Simulation summary

rev-vdW-DF2 gives IrF₅/Ir(211) a shortest Ir-Ir bond length at the adsorbate/surface interface of 2.61 angstrom, a d_min(F–Ir), adsorbate F to surface Ir of 2.11 angstrom and a longest iridium-fluorine bond length in the adsorbate of 2.07 angstrom.